First-principles data

[r²SCAN] Au3Y2Ca [P4/mmm, no. 123]: near-Fermi-level density of states (DOS, window half-width ≈ 0.4 eV) = 0.559 states/eV per atom
[r²SCAN] NiCo2B [C2, no. 5], palladium substituting for nickel (PdNi), 1 in 8: near-Fermi-level density of states (DOS, window half-width ≈ 0.4 eV) = 0.695 states/eV per atom, spin polarization near the Fermi level = -49.95 %, total magnetic moment per cell = 26.73 μB, maximum site-projected spin moment = 1.878 μB
[HSEsol] AgCoBa2N [P4/mmm, no. 123], chlorine substituting for nitrogen (ClN), 1 in 6: near-Fermi-level density of states (DOS, window half-width ≈ 0.4 eV) = 0.380 states/eV per atom
[r²SCAN] IrCoNi2Al4 [Pmm2] (remark: doubtful: the average over energy may be far from the value at the Fermi level itself, and can even change the other way): near-Fermi-level density of states (DOS, window half-width ≈ 0.4 eV) = 0.449 states/eV per atom
[rMS-RPBEl] ZrTi3Pt4Si4 [Pm], neutral Ti vacancy (site 2 of 3), 24-atom cell: near-Fermi-level density of states (DOS, window half-width ≈ 0.4 eV) = 0.515 states/eV per atom
[MVS] D022 InPd3, iridium substituting for indium (IrIn), 1 in 8: near-Fermi-level density of states (DOS, window half-width ≈ 0.4 eV) = 0.622 states/eV per atom
[vdW-DF3-opt2] Pt3Nb2S6Se4 [P3m1, no. 156]: near-Fermi-level density of states (DOS, window half-width ≈ 0.4 eV) = 0.318 states/eV per atom
[HSE06] Sr2AgZn4Ga3 [P-4m2], neutral Zn interstitial, 30-atom cell: near-Fermi-level density of states (DOS, window half-width ≈ 0.4 eV) = 0.348 states/eV per atom
[r²SCAN] NiPtRhW [I-4m2, no. 119], zinc substituting for platinum (ZnPt), 1 in 8: near-Fermi-level density of states (DOS, window half-width ≈ 0.4 eV) = 0.652 states/eV per atom
[r2SCAN+SOC] Al2CuY [C2/m, no. 12]: near-Fermi-level density of states (DOS, window half-width ≈ 0.4 eV) = 0.487 states/eV per atom
[r2SCAN+D3(BJ)] niobium monosulfide (NbS) [P3m1, no. 156], cadmium substituting for niobium (CdNb), 1 in 18: near-Fermi-level density of states (DOS, window half-width ≈ 0.4 eV) = 0.565 states/eV per atom
[r²SCAN] Hf4MgS8 [C2/m, no. 12], bromine substituting for sulfur (BrS) (site 2 of 3), 1 in 16: near-Fermi-level density of states (DOS, window half-width ≈ 0.4 eV) = 0.348 states/eV per atom
[rVV10] WNb2TaS8 [R3m, no. 160], neutral sulfur vacancy defect (VS) (site 6 of 8), 36-atom cell: near-Fermi-level density of states (DOS, window half-width ≈ 0.4 eV) = 0.515 states/eV per atom
[PBEsol] Ga3BP2Sb2 [Cm]: near-Fermi-level density of states (DOS, window half-width ≈ 0.4 eV) = 0.110 states/eV per atom
[HSE06] Ba4AsSe2 [Cmcm, no. 63]: near-Fermi-level density of states (DOS, window half-width ≈ 0.4 eV) = 0.510 states/eV per atom
[r2SCAN+SOC] TiZr4N5 [I4/m, no. 87], neutral zirconium vacancy defect (VZr), 30-atom cell: near-Fermi-level density of states (DOS, window half-width ≈ 0.4 eV) = 0.271 states/eV per atom